Compound; Symmetry; Method; Result; measured
D022 Al₃Ti; I4/mmm; r²SCAN; room-temperature resistivity 10 micro-ohm cm; Al3Ti (I4/mmm): resistivity 20 μΩ cm (film, approximate value)
LiSrAlSb2; I-4m2; r²SCAN+rVV10; average volume per atom 26 Å^3/atom; -
CsF₆NaSi; F-43m; HSE06; total magnetic moment per atom 0.0 Bohr magnetons per atom; -
Br₂FRu; Immm; r²SCAN+rVV10; "minimum ħω_p over polarizations 0.43 eV; solar absorptivity of a planar surface 77 %; −ε′/ε″ (1550 nm) 0.00; R(1550 nm) 38 %; polarization contrast in reflectance at 1550 nm 66 points"; -
CsS₂Sb; Cm; r²SCAN+rVV10; formation energy per atom -0.8 eV/atom; -
CaCs₂O₆Se₂; R-3m; the Bethe-Salpeter equation (on r²SCAN's bands); "total oscillator strength per unit volume of the lowest-energy bright exciton 1.16 per nm³; singlet–triplet energy gap ΔE_ST 942.2 meV; lowest bright exciton oscillator strength for optimally polarised light 1.7 per nm³; Bethe-Salpeter binding energy E_b of the first singlet exciton 1.731 eV; energy offset ΔE of the lowest optically bright exciton from the lowest singlet state 17 meV; energy difference ΔE between the first non-dark singlet state and the lowest singlet state 17 meV"; -
Sr2AlNbO6; Fm-3m; r²SCAN+rVV10; "maximum eigenvalue of the hole effective-mass tensor 1.76 m0; energy separation between the highest and second-highest valence bands at the VBM k-point 0.00 eV; minimum interband spacing to the next-higher band over near-edge electron states 0.00 eV; smallest separation ΔE_min to the next band for near-edge hole states 0.00 eV; absolute CBM offset between spin channels 0.00 eV; splitting between the spin-up and spin-down valence band maxima 0.00 eV"; -
F₅In₄Li; I4/m; r²SCAN; formation energy per atom -2.1 eV/atom; -